Task: estimate the DFT-r2SCAN result for the (10-10) facet of KCoCl3 (space group P63/mmc) (5.9 Å thin film).
Answer: ionization energy 5.40 eV

Q: What does DFT-r2SCAN give for N-site Si (site 6 of 8) in Sc4GaAl3N8 (space group Cm) (1-in-24 replacement)?
A: The total spin magnetic moment of the cell is 1 μB and the maximum atom-resolved spin moment is 0.068 μB.

Task: estimate the DFT (LDA) result for the (101) facet of chromium monosilicide (CrSi) (space group P4/nmm) (10.3 Å thin film) (remark: doubtful: it includes the strain energy of another functional's geometry).
Answer: E_surf 3.02 J/m2

Task: estimate the DFT-r2SCAN result for a 2D form of CuC4N2H4Cl2.
Answer: ionization energy 5.90 eV